DFT results

| formula | symmetry | case | functional | near-Fermi-level density of states (DOS, window half-width ≈ 0.4 eV) [states/eV per atom] |
|---|---|---|---|---|
| ruthenium monoboride | P-6m2, no. 187 | Li(Ru) center, 1 in every 18 substituted | HSE06 | 0.198 |
| Sc2AlSi2 | Immm, no. 71 | - | PBEsol | 0.465 |
| Ba2Nb5O9 | P4/mmm | Ta substituting for Ba, 1 in 4 | r2SCAN | 0.183 |
| MgPtIn4 | I4/mcm, no. 140 | - | SCAN+rVV10 | 0.363 |